Calculated properties

| crystal | space group | case | theory | static εr | measured |
|---|---|---|---|---|---|
| 3C-SiC | F-43m | at 4 GPa | DFT (PBE) | 10 | SiC (3C, F-43m) at ambient pressure: static permittivity 9.7 (300 K) |
| NaO | P-62m | -1.6% biaxial strain in the (11-20) plane | DFT (PBE) | 6 | - |